DFT results

## Mo₂SeTe₃ in P3m1, neutral Te monovacancy (VTe) (site 3 of 3), 24-atom cell, from the pure elements
r2SCAN+rVV10 results
defect formation enthalpy ΔHf: 3.0 eV

## InGa₂As₃ in P3m1, neutral Ga on the As site (GaAs) (next to 1 Ga and 3 In), 24-atom cell, from the pure elements
PET-OMAD-S+D3(BJ) (machine-learned potential) results
defect formation enthalpy ΔHf: 1.6 eV

## Hf3ZrO8 in I-42m, neutral Hf interstitial, 24-atom cell, from the pure elements
SevenNet-0+D3(BJ) (machine-learned potential) results
defect formation enthalpy ΔHf: 4.2 eV

## In₂SbBi in R3m, neutral Bi monovacancy (VBi), under +0.8% of biaxial strain in the (0001) plane ({111} on the underlying cubic axes), 28-atom cell, from the pure elements
DFT-PBE results
remark: doubtful: it includes the strain energy of another functional's geometry
defect formation enthalpy ΔHf: 1.2 eV

## Ga₂CS in R3m, neutral Ga monovacancy (VGa) (4-fold site), 28-atom cell, from the pure elements
PW91 results
remark: doubtful: it includes the strain energy of another functional's geometry
defect formation enthalpy ΔHf: 2.6 eV

## monoclinic Ga₂Se₃, neutral interstitial Ga (Gaᵢ), 30-atom cell, Se-rich
DFT-PBEsol results
defect formation enthalpy ΔHf: 3.2 eV

## K₃ClI₂ in C2/m, neutral O at an interstitial site (Oᵢ), under +2.4% of biaxial strain in the (11-20) plane (on the ordered crystal's own axes), 24-atom cell, from the pure elements
MACE-MPA-0 (machine-learned potential) results
remark: doubtful
defect formation enthalpy ΔHf: 0.3 eV

## NaCuSe in Cmme, neutral Na monovacancy (VNa), under +0.8% of biaxial strain in the (110) plane, 24-atom cell, from the pure elements
DFT (LDA) results
remark: doubtful: it includes the strain energy of another functional's geometry
defect formation enthalpy ΔHf: 1.6 eV

## GaAlAs2 in P3m1, neutral Al vacancy (site 1 of 4), 48-atom cell, from the pure elements
DFT-r2SCAN results
defect formation enthalpy ΔHf: 4.3 eV

## SnPtS₂Se₂ in P2/m, neutral Pt on the Se site (PtSe), 24-atom cell, from the pure elements
PET-MAD-S 1.6+D3(BJ) (machine-learned potential) results
defect formation enthalpy ΔHf: 1.8 eV

## InAl3As4 in Amm2, neutral In vacancy, 32-atom cell, from the pure elements
DFT (LDA) results
remark: doubtful: it includes the strain energy of another functional's geometry
defect formation enthalpy ΔHf: 3.8 eV

## TaNbWP₃ in P3m1, neutral P on the W site (PW), 24-atom cell, from the pure elements
DFT-PBEsol results
remark: doubtful: it includes the strain energy of another functional's geometry
defect formation enthalpy ΔHf: 3.0 eV

## HfZr₂TiN₄ in Pmm2, neutral N monovacancy (VN) (site 2 of 4), 32-atom cell, from the pure elements
MACE-MPA-0 (machine-learned potential) results
defect formation enthalpy ΔHf: 3.1 eV

## In₃P₂Sb in P3m1, neutral Sb on the P site (SbP) (site 2 of 2), 24-atom cell, from the pure elements
DFT-PBEsol results
remark: doubtful
defect formation enthalpy ΔHf: 0.4 eV

## CdZnTe₂ in P3m1, neutral interstitial Te (Teᵢ), 36-atom cell, from the pure elements
SevenNet-0 (machine-learned potential) results
defect formation enthalpy ΔHf: 1.0 eV

## CdSn₅S₆ in Pm, neutral Cd on the Sn site (CdSn) (site 3 of 5), 24-atom cell, from the pure elements
rVV10 results
defect formation enthalpy ΔHf: 0.4 eV

## Na2O in Fm-3m, neutral Cu interstitial, 48-atom cell, O-rich
rev-vdW-DF2 results
remark: doubtful: it includes the strain energy of another functional's geometry
defect formation enthalpy ΔHf: 3.5 eV

## Nb2CN in R-3m, neutral N vacancy, 28-atom cell, from the pure elements
MACE-MPA-0 (machine-learned potential) results
defect formation enthalpy ΔHf: 1.3 eV

## CdZn₂S₃ in P3m1, neutral S monovacancy (VS) (site 6 of 6), 36-atom cell, from the pure elements
PET-MAD-S 1.6 (machine-learned potential) results
defect formation enthalpy ΔHf: 3.7 eV

## WMoSeTe₃ in P3m1, neutral Mo monovacancy (VMo), 24-atom cell, from the pure elements
DFT (LDA) results
remark: doubtful: it includes the strain energy of another functional's geometry
defect formation enthalpy ΔHf: 3.9 eV

## InGaAsSb in P3m1, neutral As vacancy (next to 1 Ga and 3 In), 32-atom cell, from the pure elements
SCAN results
remark: doubtful: it includes the strain energy of another functional's geometry
defect formation enthalpy ΔHf: 2.7 eV

## vacancy-ordered double perovskite Rb₂PtI₆, neutral I monovacancy (VI), 36-atom cell, from the pure elements
LAK results
remark: doubtful: it includes the strain energy of another functional's geometry
defect formation enthalpy ΔHf: 0.8 eV

## V₂AlC MAX phase, neutral Al on the vanadium site (Al(V)), 32-atom cell, from the pure elements
DFT-r2SCAN results
defect formation enthalpy ΔHf: 1.5 eV

## MoCrAl in I4mm, neutral C at an interstitial site (Cᵢ), 27-atom cell, from the pure elements
RPBE results
remark: doubtful: it includes the strain energy of another functional's geometry
defect formation enthalpy ΔHf: 0.2 eV